First-principles data

compound; space group; case; method; remark; substitution energy [eV]
Y2BiO2; I4/mmm; Zr-on-Y substitution, 1 in 10; r²SCAN; doubtful: it includes the strain energy of another functional's geometry; 1.1